First-principles data

monoclinic F₂IrO₂ [P2₁/c, #14]; r²SCAN; ΔEf -1.07 eV per atom
tetragonal manganese(II) oxide [I4̄m2, #119]; HSE; ΔEf -1.92 eV per atom; vs observed: MnO (manganosite, Fm-3m): formation enthalpy = -92 kcal/mol (298 K)
monoclinic Cl₃FeMgO [P2₁/m, #11]; r²SCAN+U+rVV10; ΔEf -1.74 eV per atom
monoclinic GaNiO₅P [C2/c, #15]; r²SCAN; ΔEf -2.03 eV per atom
monoclinic Cd(OH)F·2H₂O [Cm, #8]; r²SCAN+D4; ΔEf -1.27 eV per atom
Mn7CoGa2 [Pmn21]; r²SCAN; ΔEf -0.10 eV per atom
monoclinic C₂CoK₂O₆ [P2₁, #4]; r²SCAN+rVV10; ΔEf -1.68 eV per atom
orthorhombic F₅LiNaSc [Cmc2₁, #36]; r²SCAN; ΔEf -3.64 eV per atom
tetragonal MnSi₂Ti₂ [P4/mbm, #127]; r²SCAN; ΔEf -0.69 eV per atom
tetragonal Cl₆Li₂Se [P4₂/mnm, #136]; r²SCAN+rVV10; ΔEf -1.17 eV per atom
orthorhombic CuSTeY [Pnma, #62]; r²SCAN+D4; ΔEf -1.34 eV per atom
trigonal ordered Ba₀.₅Ca₀.₅MnO₃ [P31c, #159]; r²SCAN; ΔEf -2.55 eV per atom
monoclinic CrLi₄O₆Re [C2, #5]; r²SCAN+rVV10; ΔEf -2.17 eV per atom
O3-NaO₂V; GGA-PBE; ΔEf -2.06 eV per atom
rhombohedral Ge₂LiMn₅ [R3m, #160]; GGA-PBE; ΔEf -0.07 eV per atom
trigonal LiLuTe₂ [P3̄m1, #164]; HSE; ΔEf -1.45 eV per atom
monoclinic Li₃Mn₂O₆Os [C2/m, #12]; r²SCAN+U; ΔEf -1.89 eV per atom
monoclinic Cr₂CsF₆ [C2/m, #12]; PBE+U; ΔEf -3.06 eV per atom
trigonal BiCl₆Cs₂ [P3̄m1, #164]; r²SCAN; ΔEf -1.59 eV per atom
LuMn4Al8 [I4/mmm]; r²SCAN; ΔEf -0.36 eV per atom
rhombohedral Br₅InTl₄ [R3̄m, #166]; r²SCAN+rVV10; ΔEf -0.90 eV per atom
tetragonal B₁₂La₃O₂ [I4/mmm, #139]; GGA-PBE; ΔEf -0.97 eV per atom
orthorhombic B₂IrTa₂ [Cmmm, #65], non-spin-polarized; GGA-PBE; ΔEf -0.71 eV per atom
orthorhombic B₂CoMo₂ [Immm, #71]; r²SCAN; ΔEf -0.46 eV per atom
orthorhombic barium ferrate [Pnma, #62]; r²SCAN+U; ΔEf -1.72 eV per atom
tetragonal AgCd₂H₂Rh [P4/mmm, #123]; r²SCAN; ΔEf -0.07 eV per atom
GdCu2 [Imma]; GGA-PBE; ΔEf -0.25 eV per atom
monoclinic AuLiO₆Sm₂ [P2₁/c, #14], non-spin-polarized; GGA-PBE; ΔEf -2.05 eV per atom
trigonal LiNi₂Si₂ [P3̄m1, #164]; r²SCAN; ΔEf -0.46 eV per atom
orthorhombic BaFeH₈ [Amm2, #38]; r²SCAN; ΔEf -0.18 eV per atom
rhombohedral GaRe₂Ta₂ [R3̄m, #166]; r²SCAN; ΔEf -0.23 eV per atom
monoclinic Na₂O₂V [C2/m, #12]; r²SCAN; ΔEf -1.84 eV per atom